Computed values

| Formula | Case | Theory | Remark | Total cross section for ionization by electron impact at 100 eV [Å²] | Total cross section for ionization by electron impact at 200 eV [Å²] | Total cross section for ionization by electron impact at 500 eV [Å²] | Total cross section for ionization by electron impact at 1000 eV [Å²] |
|---|---|---|---|---|---|---|---|
| gaseous OsOF3 | name: trifluorooxoosmium | binary-encounter-Bethe (BEB) theory on G0W0 levels//ωB97X-D3(BJ) | not checked against measurements | 9.56 | 8.64 | 5.65 | 3.58 |
| gaseous B(OiPr)3 | name: triisopropoxyborane | binary-encounter-Bethe (BEB) theory on G0W0 levels//ωB97X-D3(BJ) | not checked against measurements | 32.3 | 26.0 | 15.4 | 9.39 |
| gaseous VO(OMe)3 | name: trimethoxooxovanadium | binary-encounter-Bethe (BEB) theory on G0W0 levels//ωB97X-D3(BJ) | not checked against measurements | 19.5 | 16.3 | 10.0 | 6.18 |
| gaseous TaCl5(NHMe2) | name: pentachloro(dimethylamine)tantalum | binary-encounter-Bethe (BEB) theory on G0W0 levels//ωB97X-D3(BJ) | not checked against measurements | 29.2 | 22.7 | 13.1 | 7.85 |
| gaseous C2F | name: fluoroethynyl radical | binary-encounter-Bethe (BEB) theory on G0W0 levels//ωB97X-D3(BJ) | not checked against measurements | 4.62 | 3.91 | 2.42 | 1.51 |
| gaseous ZrCl4(OMe2) | name: tetrachloro(dimethyl ether)zirconium | binary-encounter-Bethe (BEB) theory on G0W0 levels//ωB97X-D3(BJ) | not checked against measurements | 24.7 | 19.4 | 11.3 | 6.79 |
| gaseous TaF4(NHtBu) | name: (tert-butylamido)tetrafluorotantalum | binary-encounter-Bethe (BEB) theory on G0W0 levels//ωB97X-D3(BJ) | not checked against measurements | 21.5 | 18.3 | 11.4 | 7.06 |
| gaseous Zn(OMe)2 | name: dimethoxozinc | binary-encounter-Bethe (BEB) theory on G0W0 levels//ωB97X-D3(BJ) | not checked against measurements | 12.4 | 10.8 | 6.92 | 4.40 |
| gaseous BH3(NH3) | name: amminetrihydridoboron | binary-encounter-Bethe (BEB) theory on G0W0 levels//ωB97X-D3(BJ) | not checked against measurements | 6.47 | 5.00 | 2.88 | 1.73 |